First-principles data

revPBE gives C15 LaRh2 (Fd-3m) a net magnetization of 0.0 Bohr magnetons per atom.